First-principles data

At the r2SCAN+rVV10 level, the α-PbO$_2$ form of TiO$_2$ co-doped on the Ti sublattice with 2 Ga and 1 W per 16 formula units (space group P1, fully optimized lattice, most stable atomic arrangement found) (remark: not checked against measurements; the α-PbO2-type cell's phonons weren't tested) shows a mean tungsten–ligand distance of 1.898 Å, an effective coordination number (ECN) of tungsten of 5.6, a mean titanium–ligand distance of 1.937 Å, an effective coordination number (ECN) of titanium of 5.5, a mean gallium–ligand distance of 1.973 Å and an effective coordination number (ECN) of gallium of 5.8.